When RbInO2 (R-3m) is calculated with r2SCANh, the E_f is -1.7 eV atom⁻¹.
We ran DFT-r2SCAN on LiTi4CrBi2 (I4/mcm) and found that its E_f is -0.3 eV atom⁻¹.
We ran r2SCAN+rVV10 on CuZnPS4 (I-4) and found that its E_f is -0.5 eV atom⁻¹.
We ran r2SCAN+U on CdV2O4 (I4_1/a) and found that its E_f is -2.2 eV atom⁻¹.